Simulation summary

formula & space group & system & method & calculated minimum direct band gap [eV] \\
\hline
Na$_{2}$MgSn & P6$_{3}$/mmc & ε$_{biax}$ = +3% in the (0001) plane, all other strains zero & mBJ & 0.572 \\
Sn$_{2}$HfZrO$_{6}$ & P4/mmm & using the Pb$_{2}$HfZrO$_{6}$ cell parameters & HSEsol & 2.630 \\
Cd$_{5}$Pb$_{3}$Te$_{8}$ & Cm & - & PBE+D3(BJ) & 1.144 \\
ordered ZnS$_{0.5}$Te$_{0.5}$ & P3m1 & under uniaxial strain of -2.25% in the [1-100] direction & GGA-PBE & 0.171 \\